Relaxed structures from a DFT study of interstitial H in amorphous In-Y oxide (In:Y = 5:1)

They can include metastable forms and reference structures, such as a clean host or a free molecule. Learned potentials proposed many of the starting structures, and made any amorphous part.

A periodic cell (HIn50O90Y10, charge +1), relaxed in r2SCAN:
151
Lattice="12.6513 0 0 0 12.6513 0 0 0 12.6513" pbc="T T T"
O 1.181 12.025 0.029
O 8.068 12.17 0.042
O 11.552 10.387 0.072
In 11.022 5.805 0.173
O 6.601 8.066 0.16
O 8.993 9.206 0.239
O 3.071 9.603 0.178
O 10.087 3.85 0.316
In 10.226 12.107 0.25
H 1.954 3.293 0.603
O 4.245 6.105 0.744
O 5.934 3.12 0.815
In 4.588 8.252 0.774
O 5.412 10.656 0.863
In 7.047 1.14 1.005
O 2.796 3.724 0.957
In 2.103 5.83 1.008
Y 1.004 9.762 1.027
In 8.312 7.257 1.154
O 11.527 1.014 1.261
O 0.029 5.264 1.421
O 7.535 5.304 1.427
O 3.208 0.81 1.479
In 11.998 3.154 1.468
O 10.644 7.28 1.627
O 1.421 7.686 1.732
In 10.373 9.437 1.766
In 1.007 0.334 1.989
O 9.851 11.401 2.173
Y 5.271 4.588 2.399
O 8.532 1.702 2.515
In 8.737 3.93 2.464
O 1.853 11.121 2.535
In 12.434 7.075 2.836
O 6.115 0.306 2.852
O 0.838 2.429 2.887
O 4.908 8.66 2.877
O 12.107 9.334 2.909
In 5.662 10.79 2.879
O 10.706 3.677 2.976
O 8.415 8.186 3.046
In 10.36 0.615 3.087
O 2.704 5.571 3.136
In 4.08 0.804 3.379
O 4.261 2.883 3.498
In 2.365 3.647 3.617
O 6.933 3.63 3.674
O 12.392 12.601 3.713
O 5.58 6.035 4.089
In 6.501 7.976 4.095
O 9.031 5.336 4.279
O 4.238 11.384 4.257
Y 3.418 7.223 4.441
Y 7.186 1.621 4.5
In 11.652 10.694 4.468
O 11.635 6.555 4.614
O 6.767 10.155 4.609
In 2.145 11.033 4.582
O 2.39 0.643 4.743
O 10.64 1.788 4.839
In 9.652 7.372 4.77
O 9.949 11.928 4.779
O 2.126 8.906 4.949
Y 0.307 1.784 5.038
In 10.287 3.839 5.029
In 7.158 5.03 5.306
O 10.253 9.347 5.385
O 7.653 7.184 5.585
In 8.538 10.681 5.63
O 2.056 3.253 5.713
O 5.381 1.254 5.798
O 4.939 8.225 5.854
In 4.96 10.268 5.905
O 8.375 3.169 5.977
O 0.485 10.941 5.961
O 12.063 3.801 6.095
O 7.963 0.163 6.188
In 3.409 1.721 6.315
O 2.978 6.262 6.37
In 10.088 0.648 6.479
Y 11.839 6 6.771
O 3.123 10.588 6.908
O 12.326 1.187 7.048
O 9.937 7.149 7.031
In 1.521 9.166 6.985
O 12.596 7.909 7.4
O 7.046 5.179 7.515
O 8.401 9.599 7.462
In 6.475 0.729 7.569
In 2.412 4.622 7.565
In 7.838 7.368 7.603
O 5.706 11.288 7.554
O 10.659 11.616 7.614
In 4.212 7.372 7.74
O 4.045 3.16 7.754
Y 10.802 9.25 7.78
O 2.46 0.553 7.926
In 0.392 12.099 7.865
In 8.62 3.518 8.083
O 10.474 4.629 8.087
In 11.938 2.945 8.164
O 9.874 1.74 8.317
O 0.628 5.454 8.438
O 6 8.238 8.553
O 0.308 10.13 8.628
In 3.782 11.689 8.554
O 2.552 8.253 8.75
O 6.884 2.507 8.803
In 5.594 4.236 8.847
In 7.029 10.323 8.81
O 3.995 5.629 8.926
O 1.529 3.138 9.042
O 4.991 0.706 9.179
O 7.703 12.353 9.285
In 9.867 12.411 9.402
In 3.27 2.028 9.469
Y 0.503 7.321 9.632
O 8.359 7.252 9.612
O 10.996 7.865 9.67
In 10.019 5.88 9.772
O 0.011 12.449 9.93
O 10.265 10.398 10.031
O 11.834 2.765 10.243
O 8.866 4.148 10.208
O 3.746 10.929 10.422
In 6.636 1.058 10.551
In 6.447 7.589 10.608
In 0.702 4.211 10.694
O 6.174 5.476 10.705
In 2.919 9.075 10.706
O 7.37 9.585 10.67
In 12.325 10.519 10.686
O 4.388 3.434 10.753
O 11.853 5.695 10.923
In 9.455 8.658 10.908
O 10.403 0.594 11.22
In 9.981 2.625 11.211
In 4.032 5.582 11.158
O 4.411 7.727 11.164
O 2.753 1.151 11.295
O 0.89 8.907 11.265
In 0.594 1.049 11.428
O 1.952 5.774 11.423
O 7.898 2.183 11.808
Y 7.494 4.379 12.036
O 9.202 6.517 11.955
O 5.429 0.633 12.225
O 0.659 2.88 12.453
Y 3.563 11.856 12.489
In 4.097 2.319 12.633
In 7.216 10.3 12.613

A periodic cell (HIn50O90Y10, charge +1), relaxed in HSE06:
151
Lattice="12.6513 0 0 0 12.6513 0 0 0 12.6513" pbc="T T T"
O 11.588 10.422 0.037
O 1.235 12.043 0.088
O 8.101 12.152 0.107
In 11.022 5.796 0.161
O 6.61 8.067 0.158
O 9.01 9.193 0.214
O 3.1 9.603 0.186
O 10.124 3.835 0.29
In 10.254 12.141 0.251
H 1.962 3.294 0.596
O 5.944 3.105 0.828
O 4.229 6.107 0.772
In 4.602 8.237 0.782
O 2.797 3.726 0.928
O 5.454 10.674 0.88
In 7.055 1.125 1.009
In 2.088 5.828 1.012
Y 1.04 9.781 1.026
In 8.323 7.254 1.146
O 11.52 1.019 1.275
O 0.011 5.245 1.405
O 7.565 5.283 1.414
O 3.24 0.799 1.492
In 11.996 3.144 1.469
O 10.651 7.293 1.597
O 1.36 7.684 1.662
In 10.449 9.45 1.673
In 1.032 0.336 2.027
O 9.932 11.387 2.164
Y 5.305 4.573 2.398
O 8.524 1.693 2.533
In 8.728 3.92 2.48
O 1.842 11.113 2.569
In 12.425 7.077 2.818
O 6.104 0.313 2.872
O 0.849 2.436 2.895
O 4.913 8.659 2.874
O 12.113 9.341 2.895
In 5.645 10.789 2.896
O 10.685 3.65 2.97
In 10.362 0.613 3.092
O 8.368 8.113 3.053
O 2.577 5.609 3.17
In 4.085 0.827 3.392
O 4.239 2.913 3.477
In 2.354 3.672 3.647
O 6.932 3.631 3.685
O 12.391 12.614 3.718
O 5.564 6.022 4.091
In 6.484 7.961 4.099
O 9.036 5.321 4.301
O 4.237 11.38 4.278
In 11.639 10.699 4.443
Y 7.177 1.621 4.51
Y 3.416 7.202 4.481
O 11.622 6.588 4.596
O 6.758 10.146 4.612
In 2.151 11.025 4.598
O 2.405 0.652 4.747
O 10.652 1.774 4.848
In 9.633 7.377 4.758
O 9.936 11.928 4.777
Y 0.308 1.776 5.041
In 10.276 3.814 5.024
O 2.152 8.902 4.982
In 7.162 5.03 5.31
O 10.236 9.358 5.366
O 7.636 7.172 5.592
In 8.527 10.676 5.614
O 2.049 3.247 5.721
O 5.372 1.278 5.809
O 4.932 8.225 5.871
In 4.944 10.259 5.918
O 0.476 10.95 5.939
O 8.373 3.16 5.972
O 12.036 3.815 6.094
O 7.947 0.159 6.187
In 3.399 1.727 6.332
O 3.009 6.237 6.391
In 10.07 0.646 6.474
Y 11.818 6.019 6.751
O 3.117 10.594 6.931
O 9.931 7.179 7.009
In 1.507 9.184 6.993
O 12.336 1.211 7.059
O 12.59 7.915 7.4
O 7.045 5.166 7.511
O 8.39 9.614 7.457
In 6.461 0.721 7.565
In 2.41 4.624 7.589
In 7.843 7.369 7.601
O 5.693 11.278 7.564
O 10.653 11.643 7.627
O 4.04 3.172 7.761
In 4.206 7.371 7.756
Y 10.795 9.252 7.76
O 2.467 0.566 7.938
In 0.371 12.123 7.871
In 11.903 2.973 8.143
In 8.609 3.518 8.074
O 10.439 4.657 8.07
O 9.853 1.742 8.293
O 0.612 5.458 8.396
O 6.004 8.222 8.559
O 0.274 10.156 8.586
In 3.773 11.7 8.566
O 2.548 8.256 8.749
O 6.874 2.51 8.79
In 5.593 4.243 8.844
In 7.02 10.317 8.806
O 4.008 5.632 8.943
O 1.565 3.173 9.085
O 4.99 0.712 9.171
O 7.677 12.353 9.295
In 9.82 12.405 9.394
In 3.284 2.046 9.479
O 8.356 7.244 9.609
Y 0.493 7.306 9.611
O 10.99 7.862 9.66
In 10.019 5.872 9.779
O 10.254 10.393 10.015
O 0.083 12.429 9.967
O 11.809 2.809 10.197
O 8.868 4.142 10.203
O 3.731 10.927 10.423
In 6.623 1.094 10.535
In 6.441 7.582 10.61
In 12.311 10.498 10.645
In 0.688 4.194 10.716
O 6.175 5.476 10.725
In 2.929 9.069 10.71
O 7.357 9.586 10.667
O 4.418 3.427 10.764
O 11.86 5.704 10.915
In 9.441 8.652 10.878
O 10.373 0.589 11.191
In 9.992 2.622 11.196
In 4.032 5.57 11.169
O 4.408 7.715 11.174
O 0.902 8.918 11.219
O 2.804 1.147 11.302
O 1.961 5.737 11.435
In 0.676 1.009 11.458
O 7.899 2.178 11.801
Y 7.51 4.369 12.025
O 9.206 6.504 11.953
O 5.456 0.635 12.22
O 0.641 2.842 12.437
Y 3.606 11.856 12.494
In 4.117 2.315 12.647
In 7.238 10.299 12.613

A periodic cell (In50O90Y10), relaxed in r2SCAN:
150
Lattice="12.6513 0 0 0 12.6513 0 0 0 12.6513" pbc="T T T"
O 11.576 10.354 0.032
O 1.193 12.018 0.044
In 3.938 2.384 0.075
O 3.084 9.63 0.145
O 8.092 12.128 0.125
In 11.014 5.786 0.169
O 6.611 8.067 0.15
O 9.025 9.184 0.237
O 10.02 3.842 0.292
In 10.247 12.074 0.265
O 5.978 3.07 0.785
O 4.245 6.189 0.793
In 4.585 8.284 0.771
O 5.424 10.65 0.858
In 7.021 1.113 0.996
In 2.114 5.732 1.009
Y 1.026 9.746 1.007
In 8.318 7.236 1.147
O 11.526 0.995 1.246
In 12.062 3.123 1.443
O 3.159 3.875 1.387
O 0.015 5.206 1.353
O 7.538 5.282 1.39
O 3.205 0.811 1.506
O 1.376 7.647 1.544
O 10.646 7.216 1.674
In 10.468 9.364 1.717
In 1.017 0.324 1.998
O 9.981 11.331 2.198
Y 5.293 4.514 2.318
In 8.759 3.889 2.407
O 8.534 1.659 2.505
O 1.861 11.107 2.538
O 6.098 0.301 2.86
O 0.851 2.395 2.886
O 10.725 3.627 2.938
In 12.574 6.945 2.853
O 4.874 8.679 2.88
O 12.171 9.279 2.903
In 5.642 10.788 2.881
O 8.346 8.141 3.039
In 10.371 0.611 3.081
O 2.095 5.718 3.329
In 4.071 0.817 3.409
In 2.391 3.686 3.514
O 6.955 3.602 3.631
O 4.291 2.878 3.713
O 12.397 12.6 3.716
O 5.485 5.997 4.047
In 6.443 7.942 4.085
O 9.019 5.309 4.229
O 4.229 11.389 4.265
Y 3.358 7.191 4.445
In 11.635 10.679 4.405
Y 7.177 1.609 4.498
O 11.608 6.534 4.586
O 6.752 10.141 4.605
In 2.129 11.04 4.587
In 9.633 7.356 4.701
O 2.376 0.63 4.763
O 10.637 1.785 4.835
O 9.943 11.929 4.773
O 2.127 8.905 4.942
Y 0.322 1.811 5.03
In 10.281 3.833 4.989
In 7.136 5.002 5.258
O 10.23 9.336 5.337
O 7.621 7.134 5.55
In 8.529 10.673 5.605
O 2.046 3.272 5.696
O 5.391 1.228 5.829
O 4.923 8.215 5.85
In 4.946 10.258 5.9
O 0.45 10.922 5.941
O 8.357 3.164 5.96
O 12.042 3.8 6.082
O 7.961 0.149 6.19
In 3.424 1.772 6.28
O 2.983 6.261 6.385
In 10.091 0.642 6.471
Y 11.813 6.002 6.735
O 3.101 10.592 6.894
O 12.306 1.194 7.041
O 9.918 7.156 6.981
In 1.506 9.164 6.971
O 12.585 7.901 7.377
O 8.385 9.591 7.442
In 2.386 4.611 7.54
O 7.028 5.169 7.489
In 6.478 0.711 7.579
In 7.835 7.35 7.569
O 5.687 11.273 7.558
O 10.641 11.611 7.615
In 4.21 7.367 7.741
Y 10.792 9.243 7.745
O 4.033 3.174 7.768
In 0.386 12.106 7.841
O 2.45 0.576 7.906
In 11.935 2.967 8.149
In 8.604 3.508 8.067
O 10.446 4.634 8.062
O 9.838 1.723 8.312
O 0.604 5.444 8.392
O 6.003 8.227 8.546
In 3.757 11.708 8.532
O 0.289 10.131 8.589
O 2.544 8.25 8.732
O 6.858 2.515 8.805
In 5.585 4.251 8.829
In 7.015 10.302 8.804
O 3.99 5.632 8.936
O 1.51 3.141 9.043
O 4.964 0.718 9.168
O 7.663 12.344 9.303
In 9.826 12.395 9.396
In 3.25 2.039 9.481
O 8.356 7.232 9.584
Y 0.495 7.292 9.608
O 10.994 7.847 9.635
In 10.017 5.857 9.77
O 0.051 12.429 9.921
O 10.255 10.379 10.009
O 11.796 2.772 10.214
O 8.857 4.129 10.192
O 3.75 10.935 10.397
In 6.565 1.076 10.552
In 6.459 7.574 10.602
In 12.322 10.499 10.645
In 0.694 4.167 10.732
O 6.175 5.457 10.705
In 2.925 9.079 10.684
O 7.383 9.574 10.666
O 4.322 3.441 10.822
O 11.858 5.683 10.912
In 9.461 8.636 10.891
O 4.42 7.73 11.141
O 10.412 0.549 11.215
In 9.97 2.587 11.197
In 4.038 5.593 11.167
O 0.899 8.897 11.214
O 2.749 1.142 11.302
In 0.59 1.018 11.44
O 1.967 5.712 11.439
O 7.906 2.128 11.776
O 9.225 6.537 11.927
Y 7.496 4.324 12.022
O 5.389 0.654 12.238
O 0.675 2.838 12.422
Y 3.574 11.876 12.471
In 7.237 10.267 12.625

A periodic cell (HIn50O90Y10, charge -1), relaxed in r2SCAN:
151
Lattice="12.6513 0 0 0 12.6513 0 0 0 12.6513" pbc="T T T"
In 7.186 10.305 0.029
O 11.59 10.365 0.023
In 10.905 5.803 0.082
O 1.217 12.069 0.066
O 8.127 12.137 0.136
O 9.967 3.821 0.176
O 3.097 9.644 0.198
O 3.874 4.466 0.259
O 6.504 8.098 0.277
O 8.974 9.207 0.256
In 10.271 12.109 0.252
O 6.122 3.028 0.833
In 7.07 1.119 0.945
In 2.092 5.787 0.891
O 5.414 10.769 0.936
In 4.514 8.314 1.003
Y 1.02 9.768 1
O 12.543 5.237 1.236
In 8.263 7.266 1.185
O 11.518 1.001 1.264
O 3.229 0.975 1.44
In 11.998 3.152 1.417
O 7.475 5.309 1.384
O 1.229 7.638 1.422
O 10.566 7.237 1.676
In 10.491 9.378 1.676
H 2.119 4.216 1.831
In 1.02 0.393 1.993
O 3.874 6.542 1.951
O 9.983 11.327 2.181
Y 5.293 4.64 2.27
In 8.644 3.872 2.396
O 8.551 1.627 2.515
O 1.925 11.173 2.48
O 6.056 0.417 2.85
In 12.529 6.893 2.84
O 0.742 2.428 2.921
O 10.627 3.662 2.874
O 12.166 9.287 2.922
O 8.268 8.215 3.045
O 4.912 8.885 3.034
In 5.652 10.928 2.968
In 10.384 0.568 3.093
In 4.066 1.056 3.36
O 4.031 3.165 3.409
O 6.866 3.576 3.644
In 2.104 3.96 3.681
O 12.411 12.553 3.713
O 1.566 5.952 3.857
O 5.589 6.025 4.114
O 8.948 5.312 4.186
In 6.431 8.006 4.191
Y 3.343 7.212 4.303
O 4.222 11.506 4.347
Y 7.248 1.603 4.479
In 9.561 7.394 4.538
In 11.628 10.63 4.456
In 2.134 11.09 4.527
O 11.441 6.583 4.561
O 2.375 0.698 4.683
O 6.769 10.213 4.679
O 10.615 1.77 4.829
O 9.965 11.886 4.813
In 10.278 3.849 4.931
O 2.195 8.975 4.929
Y 0.299 1.768 5.013
In 7.125 5.013 5.262
O 10.218 9.269 5.447
O 7.728 7.216 5.609
O 5.376 1.303 5.709
O 2.023 3.246 5.736
In 8.538 10.661 5.7
O 8.386 3.169 5.909
O 12.109 3.837 5.893
O 4.943 8.21 5.873
In 4.879 10.248 5.888
O 0.486 10.957 5.932
O 7.97 0.14 6.181
In 3.395 1.711 6.279
O 3.057 6.259 6.343
In 10.098 0.657 6.509
Y 11.823 6.015 6.634
In 1.49 9.156 6.957
O 3.088 10.525 6.985
O 12.287 1.242 7.072
O 9.941 7.048 7.405
O 12.592 7.875 7.378
In 6.435 0.653 7.497
In 2.431 4.628 7.485
O 7.038 5.194 7.461
O 8.355 9.591 7.543
O 5.661 11.239 7.539
In 7.782 7.376 7.639
O 10.637 11.611 7.643
O 4.04 3.155 7.67
In 4.193 7.364 7.722
Y 10.777 9.219 7.831
O 2.427 0.533 7.875
O 10.512 4.5 7.896
In 0.328 12.104 7.85
In 8.648 3.451 8.008
In 12.146 3.105 8.073
O 0.562 5.37 8.285
O 9.732 1.633 8.373
O 6.877 2.462 8.624
O 0.223 10.105 8.551
In 3.721 11.644 8.587
In 5.623 4.194 8.736
O 5.92 8.215 8.651
O 2.544 8.2 8.791
O 4 5.575 8.89
In 6.925 10.292 8.872
O 4.934 0.665 9.063
O 1.598 3.204 9.076
O 7.568 12.319 9.323
In 3.272 2 9.4
In 9.702 12.366 9.417
In 10.037 5.95 9.464
Y 0.52 7.235 9.638
O 8.299 7.267 9.657
O 11.051 7.934 9.787
O 0.213 12.343 9.943
O 10.192 10.389 10.047
O 11.859 2.715 10.119
O 8.906 4.215 10.058
In 6.476 1.225 10.447
O 4.708 3.187 10.516
O 3.8 10.856 10.451
In 12.293 10.442 10.616
O 6.177 5.455 10.699
In 6.37 7.555 10.722
O 7.273 9.558 10.742
In 0.64 4.153 10.771
O 11.757 5.633 10.802
In 2.975 8.982 10.769
In 9.394 8.625 10.928
In 9.987 2.594 11.028
In 4.009 5.375 11.024
O 10.476 0.546 11.178
O 0.926 8.896 11.207
O 2.79 1.195 11.273
O 1.895 5.782 11.283
In 0.622 1.017 11.415
O 4.318 7.512 11.417
O 7.93 2.161 11.62
Y 7.604 4.375 11.959
O 9.079 6.532 11.986
O 5.426 0.645 12.179
O 0.65 2.826 12.427
Y 3.581 11.902 12.509
In 4.138 2.402 12.592

A periodic cell (HIn50O90Y10, charge -1), relaxed in HSE06:
151
Lattice="12.6513 0 0 0 12.6513 0 0 0 12.6513" pbc="T T T"
In 7.196 10.306 0.028
O 11.61 10.395 0.009
O 10.016 3.814 0.137
In 10.912 5.801 0.065
O 1.246 12.078 0.094
O 8.982 9.206 0.238
O 3.113 9.642 0.211
O 8.125 12.14 0.162
In 10.271 12.132 0.25
O 3.897 4.456 0.26
O 6.509 8.101 0.276
O 6.131 3.012 0.862
In 2.091 5.791 0.896
In 7.061 1.11 0.965
In 4.526 8.304 1.006
Y 1.038 9.774 1.003
O 5.445 10.794 0.955
O 12.519 5.226 1.245
In 8.272 7.266 1.177
O 11.495 0.997 1.287
O 3.236 0.979 1.422
In 11.963 3.146 1.416
O 7.501 5.296 1.383
O 1.208 7.637 1.405
O 10.583 7.262 1.639
In 10.522 9.394 1.633
H 2.095 4.213 1.802
O 3.871 6.543 1.938
In 1.002 0.386 2.009
O 9.991 11.325 2.163
Y 5.293 4.644 2.268
In 8.604 3.865 2.44
O 1.908 11.173 2.494
O 8.521 1.614 2.551
In 12.521 6.893 2.822
O 6.014 0.42 2.878
O 0.732 2.431 2.916
O 10.58 3.636 2.872
O 12.164 9.315 2.909
O 8.252 8.163 3.048
O 4.922 8.879 3.026
In 5.623 10.926 2.991
In 10.366 0.554 3.104
In 4.042 1.093 3.33
O 4.009 3.19 3.391
O 6.847 3.585 3.671
In 2.085 3.966 3.671
O 12.402 12.558 3.717
O 1.575 5.957 3.837
O 5.596 6.028 4.114
O 8.958 5.301 4.232
In 6.425 8.003 4.197
Y 3.342 7.207 4.33
O 4.212 11.467 4.387
Y 7.211 1.605 4.502
O 11.442 6.628 4.547
In 9.551 7.396 4.542
In 11.629 10.631 4.458
In 2.14 11.074 4.526
O 2.395 0.706 4.665
O 6.764 10.206 4.68
O 10.63 1.748 4.838
O 9.962 11.871 4.815
In 10.264 3.812 4.938
Y 0.299 1.762 5.009
O 2.204 8.97 4.961
In 7.125 5.023 5.271
O 10.212 9.274 5.445
O 7.725 7.225 5.618
O 5.371 1.309 5.748
O 2.022 3.241 5.726
In 8.531 10.653 5.689
O 8.385 3.148 5.911
O 12.098 3.853 5.869
O 4.94 8.207 5.883
In 4.874 10.235 5.921
O 0.498 10.97 5.92
O 7.959 0.129 6.174
In 3.389 1.712 6.279
O 3.078 6.248 6.352
In 10.085 0.65 6.506
Y 11.814 6.03 6.611
In 1.482 9.172 6.972
O 3.103 10.496 7.043
O 12.302 1.266 7.075
O 9.945 7.059 7.409
O 12.593 7.875 7.389
In 6.441 0.645 7.509
In 2.442 4.628 7.482
O 7.034 5.186 7.453
O 8.359 9.597 7.539
In 7.789 7.373 7.643
O 5.664 11.231 7.559
O 4.033 3.161 7.665
In 4.188 7.363 7.735
O 10.647 11.628 7.65
Y 10.775 9.217 7.829
O 2.444 0.538 7.879
O 10.5 4.506 7.867
In 0.309 12.126 7.858
In 12.17 3.149 8.046
In 8.652 3.438 8.004
O 0.557 5.356 8.236
O 9.696 1.609 8.352
O 0.207 10.129 8.53
O 6.876 2.465 8.622
O 5.933 8.199 8.646
In 3.729 11.658 8.603
In 5.623 4.189 8.73
O 2.54 8.182 8.803
O 4.021 5.576 8.896
In 6.942 10.287 8.871
O 4.945 0.671 9.073
O 1.617 3.226 9.094
O 7.569 12.312 9.329
In 3.284 2.015 9.396
In 10.048 5.946 9.443
In 9.696 12.363 9.412
Y 0.518 7.22 9.626
O 8.308 7.265 9.656
O 11.054 7.931 9.785
O 8.92 4.223 10.042
O 10.19 10.381 10.037
O 0.218 12.337 9.961
O 11.84 2.751 10.064
In 6.496 1.231 10.446
O 4.707 3.199 10.507
O 3.762 10.864 10.46
In 12.285 10.43 10.598
O 6.186 5.46 10.725
In 6.369 7.551 10.718
O 7.26 9.556 10.742
In 0.629 4.134 10.78
O 11.771 5.641 10.786
In 2.974 8.983 10.774
In 9.392 8.618 10.915
In 10.002 2.599 11.01
In 4.019 5.373 11.031
O 10.439 0.549 11.166
O 0.928 8.898 11.178
O 2.815 1.206 11.268
O 1.903 5.743 11.302
In 0.682 0.989 11.424
O 4.32 7.517 11.406
O 7.934 2.183 11.608
Y 7.641 4.385 11.95
O 9.083 6.525 11.993
O 5.44 0.655 12.172
O 0.588 2.793 12.406
Y 3.604 11.908 12.513
In 4.168 2.407 12.585

A periodic cell (HIn50O90Y10, charge +1), relaxed in r2SCAN:
151
Lattice="12.6513 0 0 0 12.6513 0 0 0 12.6513" pbc="T T T"
In 4.204 2.459 0.027
O 11.588 10.226 0.044
O 1.177 12.095 0.01
In 10.936 5.856 0.125
O 9.801 3.994 0.236
O 3.081 9.648 0.195
O 6.479 8.108 0.252
O 8.919 9.35 0.292
O 3.632 4.452 0.433
O 6.096 3.11 0.843
In 7.059 1.149 0.966
In 2.123 5.896 0.956
In 4.514 8.384 1.03
Y 0.992 9.805 0.965
O 5.325 10.749 1.014
O 11.789 1.135 1.199
O 0.035 5.231 1.151
In 8.23 7.318 1.188
O 7.467 5.372 1.408
O 3.252 0.992 1.499
In 12.267 3.197 1.477
O 1.224 7.703 1.463
O 10.624 7.228 1.756
In 10.448 9.398 1.762
O 3.958 6.594 1.939
In 1.123 0.407 1.978
O 9.867 11.421 1.955
In 8.757 3.904 2.325
Y 5.355 4.694 2.316
O 8.601 1.657 2.423
O 2.013 11.18 2.445
O 10.763 3.67 2.821
O 6.103 0.419 2.864
In 10.452 0.554 2.884
In 12.563 6.944 2.865
O 12.161 9.329 2.937
O 0.978 2.545 2.969
O 8.362 8.253 3.047
In 5.71 10.92 3.02
O 4.99 8.864 3.081
In 4.118 1.043 3.419
O 4.095 3.173 3.401
O 1.787 5.806 3.389
O 6.959 3.58 3.614
O 12.447 12.569 3.638
In 2.266 3.923 3.93
O 9.046 5.286 4.139
O 5.657 6.027 4.15
In 6.527 7.998 4.235
Y 3.452 7.219 4.267
O 4.287 11.497 4.398
Y 7.331 1.609 4.46
In 9.676 7.335 4.475
In 11.71 10.645 4.49
In 2.212 11.045 4.5
O 11.587 6.523 4.617
O 2.421 0.677 4.731
O 10.624 1.709 4.717
O 6.824 10.183 4.721
O 9.989 11.823 4.685
In 10.346 3.794 4.879
O 2.232 8.928 4.908
Y 0.316 1.727 4.99
In 7.217 4.986 5.257
O 10.288 9.209 5.412
O 7.855 7.156 5.605
O 5.421 1.32 5.727
In 8.613 10.63 5.696
O 2.041 3.17 5.859
O 8.448 3.172 5.906
O 4.974 8.176 5.865
In 4.957 10.223 5.939
O 0.569 10.945 5.925
O 12.107 3.744 5.96
O 8.014 0.129 6.154
O 3.023 6.163 6.256
In 10.139 0.569 6.403
In 3.428 1.626 6.366
Y 11.868 5.911 6.739
O 12.322 1.1 7.013
In 1.559 9.129 6.95
O 3.161 10.508 7.005
O 12.633 7.854 7.345
In 6.498 0.685 7.518
O 7.063 5.146 7.48
O 10.015 6.995 7.538
O 8.423 9.505 7.515
In 2.419 4.582 7.555
In 7.796 7.329 7.646
O 5.749 11.252 7.575
O 10.562 11.498 7.598
In 4.191 7.29 7.673
Y 10.85 9.152 7.692
O 4.034 3.088 7.752
In 0.442 12.068 7.903
O 2.449 0.459 7.995
In 8.649 3.453 8.014
O 10.547 4.453 7.993
In 11.977 2.861 8.142
O 9.914 1.672 8.254
O 0.636 5.422 8.392
O 5.937 8.145 8.582
O 0.305 10.108 8.558
In 3.832 11.601 8.623
O 6.917 2.443 8.706
In 5.622 4.158 8.802
O 2.581 8.188 8.768
In 7.106 10.344 8.849
O 3.987 5.545 8.87
O 1.467 3.082 9.04
O 4.97 0.67 9.154
O 7.741 12.365 9.253
In 9.967 12.483 9.401
In 3.236 1.988 9.455
In 10.003 5.923 9.51
Y 0.55 7.272 9.657
O 8.31 7.25 9.678
O 11.124 8.293 9.847
O 12.349 12.34 9.93
O 8.821 4.235 10.094
O 11.72 2.726 10.257
In 6.597 0.998 10.532
O 9.969 10.667 10.516
O 3.806 10.896 10.514
O 4.511 3.3 10.598
In 6.301 7.542 10.643
In 12.178 10.267 10.586
In 0.602 4.154 10.706
O 6.1 5.451 10.723
O 7.205 9.52 10.699
O 11.706 5.72 10.796
In 2.999 9.003 10.759
In 9.347 8.636 10.958
In 3.913 5.372 11.059
In 9.859 2.707 11.18
O 0.976 8.898 11.222
O 1.836 5.792 11.276
O 10.345 0.668 11.396
O 2.781 1.281 11.408
O 4.288 7.497 11.417
In 12.521 0.88 11.669
O 7.847 2.199 11.697
H 2.025 1.812 11.789
Y 7.502 4.411 12.006
O 9.15 6.691 12.027
O 5.37 0.687 12.226
O 0.793 2.728 12.317
In 9.866 11.627 12.533
O 7.821 12.139 12.512
In 7.004 10.248 12.628
Y 3.535 11.902 12.587
